Computed values

crystal & space group & case & method & remark & result & measured \\
\hline
(1 1 0)-oriented CaIrGaSn surface & Cmc2$_{1}$, #36 & thickness t = 11.8 Å & r2SCAN+SOC & - & calculated band gap 0.00 eV & - \\
ZrNi$_{2}$Si & - & (10$\bar{1}$0) thin film, approximately 10 Å thick, indexed in the ordered unit cell, with Ru on the outermost Ni sites & r2SCAN & - & work function 3.92 eV & - \\
CaCu$_{3}$Sn$_{4}$O$_{12}$ & Im$\bar{3}$, #204 & neutral tin monovacancy, 40 atoms per supercell, pure elements as reference & OFR2 & doubtful: it includes the strain energy of another functional's geometry & defect formation energy 6.59 eV & - \\
TaS$_{2}$ & R$\bar{3}$m, #166 & antimony dopant on a tantalum site, 1 out of 8 & rVV10 & - & density of states within about 0.4 eV of the Fermi level 0.438 states/eV per atom & - \\
Ba$_{2}$LaO$_{3}$ & - & (001) thin film, approximately 12 Å thick, indexed in the ordered unit cell, with Sr on the outermost Ba sites & BLYP & - & calculated band gap 0.00 eV & - \\
(0 1 0)-oriented TiAl$_{2}$ surface & Pmmn, #59 & thickness t = 9.4 Å & BLYP & - & work function 3.61 eV & - \\
CdSnAsSb & Cc, #9 & - & r2SCAN & - & volume 31.5 Å³ per atom & - \\
Al$_{2}$CS & I$\bar{4}$2d, #122 & - & HSE06 & - & calculated widest gap near the Fermi level 2.517 eV; calculated gap between filled and empty levels 2.517 eV & - \\
red lead (Pb$_{3}$O$_{4}$) & - & iridium dopant on a lead site (6-fold site), 1 out of 12 & HSE06 & - & calculated widest gap near the Fermi level 1.264 eV; calculated gap between filled and empty levels 1.264 eV; net spin moment of the cell 1 μB; largest spin moment on one atom 0.564 μB & undoped Pb3O4 (red lead, P42/mbc): band gap 2.14 eV \\
Ba$_{2}$Zr$_{6}$O$_{13}$ & C2/m, #12 & neutral zirconium monovacancy (site 2 of 3), 42 atoms per supercell, pure elements as reference & HSE06 & doubtful: it includes the strain energy of another functional's geometry & defect formation energy -0.32 eV & - \\
MoRhCo2 & P3m1 & - & r2SCAN+rVV10 & - & net moment 0.91 μB per atom & - \\
SrLa$_{2}$HfO$_{6}$ & R3, #146 & neutral strontium monovacancy, calculated in a cell of 40 atoms & r2SCAN & - & mean outward shift of the defect site's first shell of neighbours 0.108 Å; largest shift of a host atom 0.351 Å & - \\